We ran PBEsol on Pb8Se3Te5 [P2/m] (remark: doubtful: the gap is so narrow that the bands may be inverted) and found that its hole conductivity effective mass (directional harmonic mean) is 0.100 m_0. We ran HISS on Sc2LuMg3N3O3 [C2/m] and found that its hole conductivity effective mass (directional harmonic mean) is 0.361 m_0, its G_VRH is 148.5 GPa, its Hill-averaged Young's modulus is 353.7 GPa, its ω_max(Γ) of the simulation cell is 669.1 cm⁻¹, its enthalpy of mixing ΔH_mix from the P4/mmm end members MgScNO and MgLuNO is 10.36 meV atom⁻¹ and its Poisson's ratio ν_H in the Hill approximation is 0.191. We ran LDA on ordered Sr0.5Ca0.5Mg2Al2N4 [P1] and found that its hole conductivity effective mass (directional harmonic mean) is 1.190 m_0. When Ga3In2P3S3 [Pmm2] is calculated with r2SCAN, the hole conductivity effective mass (directional harmonic mean) is 0.952 m_0, the G_VRH is 29.06 GPa, the Hill-averaged Young's modulus is 73.59 GPa, the Poisson's ratio ν_H in the Hill approximation is 0.266, the longitudinal sound velocity v_l (polycrystalline) is 4.721 km s⁻¹ and the speed of sound (shear waves, polycrystal) is 2.665 km s⁻¹. When RbIn4I5 [I4/m] is calculated with LDA, the hole conductivity effective mass (directional harmonic mean) is 0.416 m_0. We ran r2SCAN on CuCd2GaTe3S [Cm] and found that its hole conductivity effective mass (directional harmonic mean) is 0.265 m_0 and its enthalpy of mixing ΔH_mix from the I-42m end members CuCd2GaTe4 and CuCd2GaS4 is 22.65 meV atom⁻¹. We ran rVV10 on BiSF [Pnma] (remark: doubtful) and found that its hole conductivity effective mass (directional harmonic mean) is 0.607 m_0. When In2Ga2TeSe2S [Pm] is calculated with r2SCAN+D3(BJ), the hole conductivity effective mass (directional harmonic mean) is 0.297 m_0, the G_VRH is 16.37 GPa, the Hill-averaged Young's modulus is 40.68 GPa, the enthalpy of mixing ΔH_mix from the Pm end members In4TeSe2S and Ga4TeSe2S is 22.87 meV atom⁻¹ and the Poisson's ratio ν_H in the Hill approximation is 0.242. When BaAgAsTe3 [P21/m] is calculated with r2SCAN (remark: doubtful: the gap is so narrow that the bands may be inverted), the hole conductivity effective mass (directional harmonic mean) is 0.552 m_0. When a sheet of ZrS2 [R-3m] (1 layer) is calculated with r2SCAN+D3(BJ)-ATM, the hole conductivity effective mass (directional harmonic mean) is 0.281 m_0. When HfNa2I6 [R-3] is calculated with r2SCAN+D3(BJ), the hole conductivity effective mass (directional harmonic mean) is 0.653 m_0. When Sn2TeSe6 [C2/m] is calculated with TASK, the hole conductivity effective mass (directional harmonic mean) is 0.575 m_0. When Zn2PbCs2S4 [C2/m] is calculated with PBEsol+D3(BJ), the hole conductivity effective mass (directional harmonic mean) is 1.193 m_0. When TlLiKSb [R3m] is calculated with LDA (remark: doubtful: the gap is so narrow that the bands may be inverted), the hole conductivity effective mass (directional harmonic mean) is 0.412 m_0. When ZnSc2SnN4 [Pm] is calculated with PBEsol (remark: doubtful), the hole conductivity effective mass (directional harmonic mean) is 1.617 m_0. We ran LDA on ordered Cd0.5Mg0.25Zn0.25O [P1] and found that its hole conductivity effective mass (directional harmonic mean) is 0.385 m_0. We ran mBEEF on ordered In0.6Ga0.4As [C2] (remark: doubtful: the gap is so narrow that the bands may be inverted) and found that its hole conductivity effective mass (directional harmonic mean) is 0.053 m_0. When CsH2PO4 [Fdd2] is calculated with vdW-DF2 (remark: doubtful), the hole conductivity effective mass (directional harmonic mean) is 5.186 m_0. When GaB4As5 [Imm2] is calculated with HISS (remark: doubtful), the hole conductivity effective mass (directional harmonic mean) is 0.254 m_0. We ran PBEsol on a 2D slab of ordered SnS0.25Se1.75 [Cm] (2 layers) and found that its hole conductivity effective mass (directional harmonic mean) is 0.328 m_0. We ran SCAN+rVV10 on Li2BaCaP2 [P-3m1] and found that its hole conductivity effective mass (directional harmonic mean) is 0.273 m_0. We ran r2SCAN+rVV10 on Mg2SeI2 [R-3m] and found that its hole conductivity effective mass (directional harmonic mean) is 0.623 m_0. When NbY3O7 [C2221] is calculated with PBEsol, the hole conductivity effective mass (directional harmonic mean) is 1.872 m_0, the G_VRH is 80.82 GPa, the Hill-averaged Young's modulus is 204.7 GPa, the ω_max(Γ) of the simulation cell is 850.1 cm⁻¹, the Poisson's ratio ν_H in the Hill approximation is 0.266 and the longitudinal sound velocity v_l (polycrystalline) is 6.824 km s⁻¹. Experimentally, NbY3O7 (Fm-3m) has a Young's modulus of 236 GPa. When a 2D slab of SiC [R3m] (3 layers) is calculated with LDA, the hole conductivity effective mass (directional harmonic mean) is 1.407 m_0. We ran PBEsol on Bi3ScS6 [P21/m] and found that its hole conductivity effective mass (directional harmonic mean) is 1.121 m_0, its G_VRH is 14.59 GPa, its Hill-averaged Young's modulus is 39.69 GPa, its Poisson's ratio ν_H in the Hill approximation is 0.361 and its longitudinal sound velocity v_l (polycrystalline) is 3.317 km s⁻¹. When CsKPdH2 [I4mm] is calculated with PBEsol, the hole conductivity effective mass (directional harmonic mean) is 1.720 m_0, the G_VRH is 5.67 GPa, the Hill-averaged Young's modulus is 14.96 GPa, the single-crystal elastic constant C11 is 28.33 GPa and the single-crystal elastic constant C12 is 13.37 GPa. When a 2D slab of SbSeCl [P21/m] (2 layers) is calculated with rVV10, the hole conductivity effective mass (directional harmonic mean) is 1.294 m_0. When ordered Na0.5Li0.5BeAs [P-3m1] is calculated with PBEsol, the hole conductivity effective mass (directional harmonic mean) is 0.352 m_0, the G_VRH is 36.64 GPa, the Hill-averaged Young's modulus is 87.65 GPa, the single-crystal elastic constant C11 is 174.6 GPa and the single-crystal elastic constant C12 is 40.81 GPa. When ordered NaLiMg0.5Zn0.5Te2 [Cm] is calculated with HSE06, the hole conductivity effective mass (directional harmonic mean) is 0.539 m_0, the G_VRH is 13.15 GPa, the Hill-averaged Young's modulus is 33.57 GPa, the enthalpy of mixing ΔH_mix from the P3m1 end members NaLiZnTe2 and NaLiMgTe2 is 1.729 meV atom⁻¹, the Poisson's ratio ν_H in the Hill approximation is 0.277 and the longitudinal sound velocity v_l (polycrystalline) is 3.260 km s⁻¹. When TeSO4 [Ima2] is calculated with r2SCAN, the hole conductivity effective mass (directional harmonic mean) is 3.788 m_0. When Hg2MgZn3SSe5 [Cm] is calculated with PBEsol, the hole conductivity effective mass (directional harmonic mean) is 0.177 m_0 and the enthalpy of mixing ΔH_mix from the Cm end members Hg2Zn4SSe5 and Hg2Mg4SSe5 is 1.525 meV atom⁻¹. When Ca6Si2NF [Fm-3m] is calculated with r2SCAN+SOC, the hole conductivity effective mass (directional harmonic mean) is 0.115 m_0.